DFT results

When F_O in amorphous In-Ga-Zn-O (In:Ga:Zn = 3:2:1) (O site, defect-free cell: d(O–Ga) = 1.89 Å, d(O–Zn) = 1.94 Å, d(O–In) = 2.18, 2.49 Å) is calculated with DFT-HSE06 (remark: a learned potential made the glass; not checked against measurements; one site in one model), the Fermi level, counted upwards from the conduction band minimum, at which the ion takes two electrons and parts into a neutral O vacancy and a distant ion (charge +1) is 0.83 eV. We ran DFT-r2SCAN on F on O's site in amorphous In-Ga-Zn oxide (In:Ga:Zn = 5:1:6) (at an O site originally bonded to Ga at 1.90 Å, Zn at 1.97 Å, In at 2.11 Å, Zn at 2.12 Å) (remark: a learned potential made the glass; not checked against measurements; one site in one model) and found that its Fermi level, counted upwards from the conduction band minimum, at which the ion takes two electrons and parts into a neutral O vacancy and a distant ion (charge +1) is 0.88 eV. We ran HSE06 (relaxed in HSE06) on Cl_O in amorphous Ga-Zn oxide (Ga:Zn = 1:1) (in place of an O atom that was bonded to two Ga (1.92, 1.96 Å) and two Zn (2.00, 2.21 Å)) (remark: a learned potential made the glass; not checked against measurements; one site in one model) and found that its Fermi level, counted upwards from the conduction band minimum, at which the ion takes two electrons and parts into a neutral O vacancy and a distant ion (charge +1) is 0.69 eV. When Cl_O in amorphous In-Ga-Zn-O (In:Ga:Zn = 1:3:6) (O site with Ga–O = 1.83 Å, Zn–O = 2.04 Å and In–O = 2.13 Å before defect formation) is calculated with DFT-r2SCAN (remark: a learned potential made the glass; not checked against measurements; one site in one model), the Fermi level, counted upwards from the conduction band minimum, at which the ion takes two electrons and parts into a neutral O vacancy and a distant ion (charge +1) is 0.75 eV. When Cl_O in amorphous Ga-Zn oxide (Ga:Zn = 1:2) (3-fold O site, pre-defect distances 1.83/1.85 Å to Ga and 1.99 Å to Zn) is calculated with HSE06 (relaxed in HSE06) (remark: a learned potential made the glass; not checked against measurements; one site in one model; includes a lasting rearrangement of the glass), the Fermi level, counted upwards from the conduction band minimum, at which the ion takes two electrons and parts into a neutral O vacancy and a distant ion (charge +1) is 0.12 eV. We ran DFT-r2SCAN on Cl on O's site in amorphous Ga-Zn oxide (Ga:Zn = 1:5) (at an O site originally bonded to Ga at 1.82 Å, Ga at 1.84 Å, Zn at 1.98 Å) (remark: a learned potential made the glass; not checked against measurements; one site in one model) and found that its Fermi level, counted upwards from the conduction band minimum, at which the ion takes two electrons and parts into a neutral O vacancy and a distant ion (charge +1) is 0.20 eV. We ran HISS on the fluorine-on-oxygen substitutional defect in InGaZnO4 (amorphous, low density, 5.53 g/cm³) (on a fourfold-coordinated O site with In neighbors at 2.13, 2.16, 2.22 and 2.34 Å in the defect-free host) (remark: a learned potential made the glass; not checked against measurements; one site in one model) and found that its Fermi level, counted upwards from the conduction band minimum, at which the ion takes two electrons and parts into a neutral O vacancy and a distant ion (charge +1) is -0.10 eV. When F on O's site in amorphous In-Ga-Zn oxide (In:Ga:Zn = 1:3:2) (at an O site originally bonded to Ga at 1.87 Å, Ga at 1.87 Å, Ga at 1.88 Å) is calculated with HISS (remark: a learned potential made the glass; not checked against measurements; one site in one model), the Fermi level, counted upwards from the conduction band minimum, at which the ion takes two electrons and parts into a neutral O vacancy and a distant ion (charge +1) is 0.17 eV. We ran DFT-HSE06 on Cl_O in amorphous In-Ga-Zn-O (In:Ga:Zn = 2:1:1) (O site with Ga–O = 1.84 Å, Zn–O = 1.86 Å and In–O = 2.14 Å before defect formation) (remark: a learned potential made the glass; not checked against measurements; one site in one model; includes a lasting rearrangement of the glass) and found that its Fermi level, counted upwards from the conduction band minimum, at which the ion takes two electrons and parts into a neutral O vacancy and a distant ion (charge +1) is 0.69 eV. When F_O in amorphous In-Ga-Zn-O (In:Ga:Zn = 1:2:1) (3-fold O site, pre-defect distances 1.85/1.86 Å to Ga and 2.22 Å to In) is calculated with HSE06 (relaxed in HSE06) (remark: a learned potential made the glass; not checked against measurements; one site in one model), the Fermi level, counted upwards from the conduction band minimum, at which the ion takes two electrons and parts into a neutral O vacancy and a distant ion (charge +1) is 0.66 eV. We ran DFT-HSE06 on F_O in amorphous Ga-Zn oxide (Ga:Zn = 2:1) (O site, first coordination shell in the undefected structure: 3 Ga at 1.85, 1.90, 1.90 Å) (remark: a learned potential made the glass; not checked against measurements; one site in one model) and found that its Fermi level, counted upwards from the conduction band minimum, at which the ion takes two electrons and parts into a neutral O vacancy and a distant ion (charge +1) is -0.10 eV. When F_O in amorphous In-Ga-Zn-O (In:Ga:Zn = 4:1:1) (on a fourfold-coordinated O site with In neighbors at 2.12, 2.15, 2.17 and 2.20 Å in the defect-free host) is calculated with HSE06 (relaxed in HSE06) (remark: a learned potential made the glass; not checked against measurements; one site in one model), the Fermi level, counted upwards from the conduction band minimum, at which the ion takes two electrons and parts into a neutral O vacancy and a distant ion (charge +1) is 0.86 eV. When Cl_O in amorphous In-Ga oxide (In:Ga = 3:1) (in place of an O atom that was bonded to two Ga (1.84, 1.98 Å) and two In (2.24, 2.43 Å)) is calculated with DFT-r2SCAN (remark: a learned potential made the glass; not checked against measurements; one site in one model; includes a lasting rearrangement of the glass), the Fermi level, counted upwards from the conduction band minimum, at which the ion takes two electrons and parts into a neutral O vacancy and a distant ion (charge +1) is 0.96 eV. When F_O in amorphous In-Ga-Zn-O (In:Ga:Zn = 1:1:4) (in place of an O atom that was bonded to two Zn (1.97, 1.97 Å) and two In (2.08, 2.48 Å)) is calculated with DD-PBE0 (remark: a learned potential made the glass; not checked against measurements; one site in one model), the Fermi level, counted upwards from the conduction band minimum, at which the ion takes two electrons and parts into a neutral O vacancy and a distant ion (charge +1) is 0.08 eV. When F_O in amorphous In-Zn oxide (In:Zn = 2:1) (mean across sites) is calculated with HSE06 (relaxed in HSE06) (remark: a learned potential made the glass; not checked against measurements; the sites that gave a value needn't be typical; some of the neutral vacancies are shallow in r2SCAN, and may ionise in a larger cell), the Fermi level, counted upwards from the conduction band minimum, at which the ion takes two electrons and parts into a neutral O vacancy and a distant ion (charge +1) is 0.83 eV. We ran HISS on Cl_O in amorphous In-Ga-Zn-O (In:Ga:Zn = 10:1:1) (on a fourfold-coordinated O site with In neighbors at 2.15, 2.15, 2.21 and 2.21 Å in the defect-free host) (remark: a learned potential made the glass; not checked against measurements; one site in one model) and found that its Fermi level, counted upwards from the conduction band minimum, at which the ion takes two electrons and parts into a neutral O vacancy and a distant ion (charge +1) is -0.31 eV. We ran DFT-HSE06 on F_O in amorphous In-Ga oxide (In:Ga = 1:2) (at an O site originally bonded to Ga at 1.79 Å, Ga at 1.83 Å) (remark: a learned potential made the glass; not checked against measurements; one site in one model; a lower form exists) and found that its Fermi level, counted upwards from the conduction band minimum, at which the ion takes two electrons and parts into a neutral O vacancy and a distant ion (charge +1) is -0.15 eV.